r²SCAN run on Hf2C (#162) finished: DOS near E_F (about ±0.2 eV) = 0.804 states/eV per atom
GGA-PBEsol run on HfMoSn (#107) (remark: without LO-TO splitting) finished: highest-frequency Γ mode without LO–TO splitting = 200 cm-1
r²SCAN run on Cs2HgSe2 (#139) finished: heat of formation = -1.0 eV per atom
r²SCAN run on Hf3NbC2N2 (#65) finished: heat of formation = -1.4 eV per atom